First-principles data

According to TASK, interstitial O atom in the vicinity of the a-La2O3/a-SiO2 interface (in La2O3 (amorphous), d = 4.4 Å from interface 1, bonded neighbours 2 La + 1 Si and 2 La + 1 Si in charge states +2 and -2, respectively) (remark: one site in one model; a metastable level in HSE06; includes a wider rearrangement of the stack; the defect moves or rebonds away from this site; its depth differs with its charge; the same calculation in HSE06 missed its lab check) has a -1/-2 trap level above the valence band edge of amorphous La2O3 of 0.46 eV.